Simulation summary

Within BEEF-vdW, Zn2Cd4SeTe5 (space group P3m1) (-3% biaxial strain parallel to (0001)) is found to have an energy difference ΔE with respect to the unstrained lattice of 14.02 meV atom⁻¹ and a mean in-plane normal stress in the tension-positive convention of -2.165 GPa. Sc2S (space group P4/nmm) was studied in SG4, where its E_form equals -1.3 eV per atom. Within HSE06 hybrid DFT, Cu2AgB (space group R3m) (lattice fixed to that of Pd2AgB) is found to have a computed band-gap energy of 0.0 eV. In4AlAs4Sb (space group R3m) (+2.25% shear strain between [1-100] and [11-20]) was studied in DFT (PBEsol), where its computed band-gap energy equals 0.0 eV. Within HSE06 hybrid DFT, YSi2 (space group P6/mmm) (+1.6% uniaxial strain along [0001], other dimensions held) (remark: without LO-TO splitting) is found to have a maximum zone-center phonon frequency (no LO-TO splitting) of 417 cm⁻¹. Within PET-OMat-S (machine-learned potential), In2GaSb3 (space group I-4m2) is found to have a compression modulus of 37 GPa. Within r2SCAN meta-GGA, RbCsMgBr4 (space group I4mm) is found to have a volumetric mass density of 3.724 g/cm3, an avg. NN distance rNN of 2.930 angstrom, a cell parameter a of 5.366 angstrom, a lattice parameter c of 17.41 angstrom and a ⟨dNN⟩ for Br of 2.680 angstrom. SrCdOTe (space group P6_3mc) was studied in DFT (PBEsol), where its harmonic average of the effective mass of holes over crystal directions equals 0.296 m_e, its modulus of rigidity (Hill average) equals 20.79 GPa, its E_Hill equals 54.41 GPa, its second-order elastic constant C11 equals 82.45 GPa and its second-order elastic constant C12 equals 40.67 GPa.